First-principles data

Calculations on positive charge carriers (holes) in Li2O2 (#71) with r²SCAN+SOC yield a maximum S²σ/τ at room temperature of 7.8 ×10¹⁰ W/(m K² s), a maximum S²σ/τ at 600 K of 26 ×10¹⁰ W/(m K² s) and a maximum S²σ/τ at 900 K of 48 ×10¹⁰ W/(m K² s).
Calculations on benitoite-type TiBaGe3O9 with r²SCAN (remark: signs depend on the cell's orientation) yield a bare electronic contribution to r22 of -0.06 pm/V.